Calculated properties

| compound | space group | system | method | remark | result | measured |
|---|---|---|---|---|---|---|
| β-silicon nitride | - | point defect V_{Si}^{0}, 28-atom cell, N-rich | MACE-MPA-0 (machine-learned potential) | - | formation enthalpy 8.89 eV | - |
| marcasite FeS2 | Pnnm | - | SCAN | - | calculated width of the largest electronic gap close to EF 1.396 eV; calculated ε(lowest unoccupied) − ε(highest occupied) 1.396 eV | - |
| 4H-SnSe2 | P63mc | sheet, 1 layer | HSE06@PBE | - | calculated minimum direct band gap 1.766 eV | bulk SnSe2 (CdI2 type, P-3m1): smallest direct gap 1.62 eV (single crystal, 300 K, forbidden direct transitions, optical absorption edge) |
| ordered Sc0.75In0.25N | C2/m | (010) face, 6.4 Å film | GGA-PBE | - | EA 3.10 eV | - |
| SnGeSe4 | P-3m1 | - | DFT-LDA | doubtful | average DOS within approximately ±0.4 eV of the Fermi level 0.278 states/eV per atom | - |
| NaLiN2O6 | R-3 | - | MACE-MPA-0+D3(BJ) (machine-learned potential) | - | transverse acoustic velocity vT in polycrystalline form 2.998 km/s; elastic Debye temperature θD 444.4 K | - |
| CsNa3 | P4/mmm | - | PBE+D3(BJ) | - | calculated band gap Eg 0.00 eV | - |
| η2-AlCu | C2/m | point defect Zn_{Cu} (site 2 of 3), 10% Zn | optB88-vdW | - | average DOS within approximately ±0.4 eV of the Fermi level 0.220 states/eV per atom | - |
| barium tantalum tin oxide Ba2TaSnO6 | P4/mmm | - | DFT-LDA | - | average DOS within approximately ±0.4 eV of the Fermi level 0.085 states/eV per atom | - |
| In4AlP3Sb2 | Cm | point defect Te_{Sb} (next to 3 Al and 1 In), 1 in 6 | GGA-PBE | doubtful: it includes the strain energy of another functional's geometry | substitution energy E_sub 0.08 eV | - |
| MnSe (manganese selenide) | Fm-3m | (001) face, 10.5 Å film | GGA-PBEsol | not the ground state | E_vac − EF 4.13 eV | - |
| Mg-Ag compound MgAg | R-3m | (10-10) face, 6.1 Å film | GGA-PBEsol | doubtful | average DOS within approximately ±0.2 eV of the Fermi level 0.440 states/eV per atom | - |
| Ir-Co compound IrCo | C2/m | (001) face, 17.3 Å film | GGA-PBEsol | - | E_vac − EF 5.25 eV | - |
| Fe3Co | Cmmm | (010) surface, 8.1 Å film | GGA-PBEsol | doubtful: it includes the strain energy of another functional's geometry | surface formation energy 2.74 J m-2 | - |
| VW2Si6 | Immm | (001) surface, 9.5 Å film | GGA-PBE | doubtful: it includes the strain energy of another functional's geometry | surface formation energy 2.80 J m-2 | - |
| ordered Sn0.25Ge0.75 | P-6m2 | point defect In_{Sn}, 25% In | r2SCAN meta-GGA | - | cell length a 4.143 angstrom; c-axis length 13.84 angstrom; average distance from the dopant site to its 4 nearest neighbors 2.678 angstrom; change in cell volume per atom -0.370 % | - |
| tantalum niobium carbide TaNb2C3 | P-3m1 | (10-10) face, 8.2 Å film | GGA-PBEsol | - | average DOS within approximately ±0.2 eV of the Fermi level 0.368 states/eV per atom | - |
| ordered Mg0.5Hg0.5I2 | P2_1/m | two-dimensional crystal, 2 layers | DFT-LDA | - | ionization energy 6.11 eV | - |
| scandium gold germanide ScAuGe | P6_3mc | (11-20) face, 8.7 Å film | GGA-PBEsol | doubtful: it includes the strain energy of another functional's geometry | surface formation energy 1.48 J m-2 | - |
| FeSi-type ruthenium monosilicide | P2_13 | (001) face, 16.6 Å film | r2SCAN meta-GGA | - | surface formation energy 2.28 J m-2 | - |
| titanium niobium germanide TiNbGe4 | Amm2 | (010) face, 7.4 Å film | GGA-PBE | - | average DOS within approximately ±0.2 eV of the Fermi level 0.516 states/eV per atom | - |
| hafnium tantalum telluride HfTaTe4 | P2/m | two-dimensional crystal, 1 layer | GGA-PBEsol | - | average DOS within approximately ±0.2 eV of the Fermi level 0.516 states/eV per atom | - |
| 1T-hafnium diselenide | - | two-dimensional crystal, 4 layers | r²SCAN+rVV10 | - | ionization energy 5.88 eV | - |
| Sc2MnAlC | P4/mmm | - | MACE-MPA-0 (machine-learned potential) | - | atomic volume 15.4 Å^3/atom | - |
| ordered Ge0.75Si0.25 | R3m | - | PBEsol+D3(BJ)-ATM | - | calculated band gap Eg 0.33 eV | - |
| TaNb3S4Se4 | P3m1 | point defect N_{S} (site 1 of 4), 25% N | r²SCAN+D3(BJ) | - | average DOS within approximately ±0.4 eV of the Fermi level 0.528 states/eV per atom | - |
| tantalum tungsten nitride TaW2N3 | P-6m2 | - | r2SCAN meta-GGA | - | average DOS within approximately ±0.4 eV of the Fermi level 0.445 states/eV per atom | - |
| TiSi2O6 | C2 | substitutional vanadium on the Ti site, 1 in 4 | GGA-PBEsol | - | substitution energy E_sub 2.87 eV | - |
| fluorite-type cobalt disilicide | - | - | r2SCAN meta-GGA | - | average DOS within approximately ±0.2 eV of the Fermi level 0.321 states/eV per atom; average vF 7.902 10⁵ m/s | - |
| Al2CS | R3m | under -3.6% of biaxial strain in the (0001) plane (on the ordered crystal's own axes) | GGA-PBE | - | cell length a 3.332 angstrom; c-axis length 18.50 angstrom | - |
| HfTiGe2Si2 | C2 | (100) face, 6.5 Å film | DFT-LDA | doubtful: it includes the strain energy of another functional's geometry | surface formation energy 1.93 J m-2 | - |
| indium gallium aluminum oxide InGa2AlO6 | R3 | point defect Hg_{In}, 1 in 4 | GGA-PBE | - | substitution energy E_sub 4.80 eV | - |